Calculated properties

At the HSE06 on r2SCAN+rVV10 geometries level, a missing O atom at the (010) 180° domain wall of ferroelectric orthorhombic HfO₂ (space group Pca2₁) (with the tetragonal pattern kept and the polar layers in register, at -2% biaxial strain across the polar axis, charge +2, defect at (0.25, 0.75, 0.25) of the non-polar parent's cell, 3-fold O site, one defect per 52 Å² of wall) (remark: not checked against measurements; the two domains differ here, though by symmetry they shouldn't; the periodic cell distorts the wall's potential step; uncorrected for its images' field, which can attract the wall) shows an abs(ΔE) between the two domains of 0.041 eV. At the r2SCAN on r2SCAN+rVV10 geometries level, a proton bound to O at the head-to-tail 90° domain wall on (011) in polar orthorhombic (Pca21) Hf0.5Zr0.5O2 (a twin that exchanges b and c, by the operation (a,c,b), cations ordered in planes that alternate along a, charge +1, defect at (0.25, 0.75, 0.75) of the non-polar parent's cell, 3-fold O site, one defect per 75 Å² of wall) (remark: not checked against measurements; the periodic cell distorts the wall's potential step; uncorrected for its images' field, which can attract the wall) shows an abs(ΔE) between the two domains of 0.000 eV. According to PBEsol on r2SCAN+rVV10 geometries, the Gd_Hf defect at the head-to-tail 90° (011) domain wall in Pca21 Hf₀.₅Zr₀.₅O₂ (a twin that exchanges b and c, by the operation (a,c,b), cations ordered in planes that alternate along a, charge -1, defect at (0, 0, 0) of the non-polar parent's cell, one defect per 75 Å² of wall) (remark: not checked against measurements; the periodic cell distorts the wall's potential step; uncorrected for its images' field, which can attract the wall) has an abs(ΔE) between the two domains of 0.001 eV. At the r2SCAN+rVV10 level, Al dopant on the Hf site at the 180° (010) domain wall in orthorhombic Pca2_1 Hf₀.₅Zr₀.₅O₂ (polar layers in register with the tetragonal pattern kept, cation planes alternating along c, -1% biaxial strain normal to the polar axis, -1 charge state, defect at non-polar parent-cell coordinates (0, 0, 0), one defect per 53 Å² wall area) (remark: not checked against measurements; uncorrected for its images' field, which can attract the wall) shows an abs(ΔE) between the two domains of 0.000 eV.